[r2SCAN meta-GGA] Na2BaTe2 [P-3m1, #164]: bulk elastic modulus = 25 GPa
[r2SCAN meta-GGA] tribarium silicate (112) [I4/mcm, #140], another cut (remark: may be polar): γ_surf = 1.38 J/m2